DFT results

bixbyite indium sesquioxide, Zn_In-Al_In complex
functional: PBE0
(0/−1) CTL above the VBM: 1.48 eV

MgPSeS2(001) slab (C2/m), outermost layer Se, subsurface 2 S, from the bulk band edges
functional: r2SCAN+rVV10
E_vac − E_VBM: 6.56 eV

TaRu3 (P-6m2), dilute-limit Sn incorporation
functional: r2SCAN
remark: it replaces Ta; with a chemical potential of -1.07 eV for the replaced atom
ΔH_sol (elemental solute reference): -0.79 eV

ferroelectric orthorhombic hafnium dioxide, Sr_Hf-Si_Hf complex
functional: r2SCAN
remark: the host may rearrange around Si_Hf–Sr_Hf(0)
E_bind for Si_Hf^× + Sr_Hf^× -> (Si_Hf–Sr_Hf)^× (> 0 is attractive): 1.74 eV

wolframite-type scandium orthoniobate(001) slab, outermost layer O, subsurface O and ScNb
functional: r2SCAN
computed band gap at the surface: 3.54 eV

alpha-quartz-type gallium(III) arsenate, Cr_Ga
functional: r2SCAN with HSE06 band edges
(+3/+2) CTL above the VBM: 0.26 eV
(+3/+2) CTL below the CBM: 5.14 eV
(+2/+1) CTL above the VBM: 1.04 eV
(+2/+1) CTL below the CBM: 4.37 eV
(+1/0) CTL above the VBM: 3.06 eV
(+1/0) CTL below the CBM: 2.35 eV

thulium oxide iodide (TmOI) (P4/nmm), O_I, at the chemical potential limit most favorable to the defect
functional: r2SCAN+rVV10 with HSE06 band edges
energy of defect formation with the Fermi level at the gap centre: 2.36 eV

magnesium diselenite (MgSe2O5) (Pbcn), (001) facet, outermost layer Se, subsurface O, from the bulk band edges
functional: HSE06
E_vac − E_VBM: 6.45 eV

4H-carborundum (P63mc), Al_Si-Al_Si complex
functional: HSE06
E_bind for p-type limit, EF = Ev (> 0 is attractive): 0.12 eV
E_bind for EF = Ev + Eg/2 (> 0 is attractive): -0.49 eV
E_bind for n-type limit, EF = Ec (> 0 is attractive): -0.49 eV
E_bind for neutral defects (> 0 is attractive): 0.12 eV

GaAl3N4 (P-43m), C_N
functional: r2SCAN with HSE06 band edges
number of unpaired electrons (q = +1): 2
number of unpaired electrons (q = 0): 1
number of unpaired electrons (q = -1): 0.00

SrTiSiO5 (C2/c), Li_Sr, at the chemical potential limit most favorable to the defect
functional: r2SCAN with HSE06 band edges
energy of defect formation with the Fermi level at the gap centre: 0.97 eV

BaLaAuSeS2 (Cmcm), F_Se
functional: r2SCAN+rVV10 with HSE06 band edges
zero-phonon energy for electron capture at a centre of charge 0: 1.33 eV
reorganization energy for electron capture by the q = 0 defect: 0.90 eV
average vibrational quantum for electron capture by a centre of charge 0: 16 meV
classical barrier for nonradiative electron capture in the 0 charge state: 0.05 eV